Computed values

At the HSE level, a Mn substitutional on B in zinc blende BN (charge +1, spin 1/2, about D2d symmetry, nucleus: B with 4 N at 1.56 to 1.57 Å, 3.62 Å from the atom with the most spin, mean of 4 alike) shows a quadrupole coupling eQVzz/h of ¹¹B of -0.12 MHz and a net spin on the atom (in its Voronoi cell) of 0.000 electrons.